Computed values

r2SCAN+rVV10 gives Ca₇Mg₂Sb₂Te₆ (space group #166) a net magnetic moment of 0.00 μB/atom.

r2SCAN+rVV10 predicts that CaSn₂Se₅ (space group #63) has a net magnetic moment of 0.00 μB/atom.

r2SCAN+rVV10 predicts that Zn₃IO₅F₃ (space group #65) has a net magnetic moment of 0.00 μB/atom.

r2SCAN+rVV10 gives ThOs₂Si (space group #63) a net magnetic moment of 0.00 μB/atom.

DFT-r2SCAN gives NiGa₂ (space group #139) a net magnetic moment of 0.00 μB/atom.

r2SCAN+rVV10 predicts that K₁₆Cd₈OTe₁₅ (space group #2) has a net magnetic moment of 0.00 μB/atom.

DFT-r2SCAN gives CsBa2W2ReO12 (space group C2/c) a net magnetic moment of 0.00 μB/atom.

r2SCAN+rVV10 predicts that LaYS₂F₂ (space group #186) has a net magnetic moment of 0.00 μB/atom.

r2SCAN+U gives Mg₃W₄O₁₆ (space group #2) (remark: the magnetic order is undecided) a net magnetic moment of 0.04 μB/atom.

r2SCAN+rVV10 predicts that LiIn₂SbN₄ (space group #31) has a net magnetic moment of 0.00 μB/atom.

DFT-HSE06 predicts that RbCu₉MgMnSb₄S₁₃ (space group #5) (remark: the magnetic order is undecided) has a net magnetic moment of 0.17 μB/atom.

DFT-HSE06 predicts that Bi₂WO₆ (space group #41) has a net magnetic moment of 0.00 μB/atom.

DFT-r2SCAN gives Ra4Nb6O13 (space group I4/mmm) a net magnetic moment of 0.00 μB/atom.

DFT-PBEsol gives Hf3Os2Ag2 (space group I4/mmm) a net magnetic moment of 0.00 μB/atom.

DFT-r2SCAN gives Zr₈C₅O₄ (space group #11) a net magnetic moment of 0.00 μB/atom.

DFT-r2SCAN gives Zr₈O₂N₇ (space group #156) a net magnetic moment of 0.00 μB/atom.

DFT-r2SCAN predicts that Co₃Ni₂Al₃ (space group #123) (remark: the magnetic order is undecided) has a net magnetic moment of 0.66 μB/atom.

DFT-r2SCAN gives Mg₃Ga₄Al₂Te₁₂ (space group #5) a net magnetic moment of 0.00 μB/atom.

r2SCAN+rVV10 predicts that NaSbO₂(OH)₂ (space group #14) has a net magnetic moment of 0.00 μB/atom.

DFT-r2SCAN gives Sr₂B₂O₅ (space group #2) a net magnetic moment of 0.00 μB/atom.

r2SCAN+U predicts that K₃Li₆BaMn₂O₈ (space group #15) (remark: the magnetic order is undecided) has a net magnetic moment of 0.00 μB/atom.

DFT-r2SCAN predicts that K₂Li₆CeO₆ (space group #148) has a net magnetic moment of 0.00 μB/atom.

DFT-r2SCAN predicts that CsLaTi₂O₆ (space group #123) has a net magnetic moment of 0.00 μB/atom.

DFT-r2SCAN gives BiPO4 (space group I41/a) a net magnetic moment of 0.00 μB/atom.

DFT-r2SCAN predicts that Ag₂₀Bi₃RhF₃₂ (space group #121) (remark: the magnetic order is undecided) has a net magnetic moment of 0.07 μB/atom.

r2SCAN+rVV10 gives ZrS₂ (space group #11) a net magnetic moment of 0.00 μB/atom.

DFT-r2SCAN gives HgMnTeO6 (space group P312) a net magnetic moment of 0.00 μB/atom.

DFT-r2SCAN predicts that Ta₂W₄PdAu (space group #51) has a net magnetic moment of 0.00 μB/atom.

DFT-r2SCAN gives ZrTiNi2Ge2 (space group P-4m2) a net magnetic moment of 0.00 μB/atom.

DFT-r2SCAN predicts that Gd₂Th₂UO₁₀ (space group #166) has a net magnetic moment of 0.00 μB/atom.

r2SCAN+rVV10 gives Cs2GeSb2 (space group C2/c) a net magnetic moment of 0.00 μB/atom.

DFT-r2SCAN gives Hf₃Al (space group #139) a net magnetic moment of 0.00 μB/atom.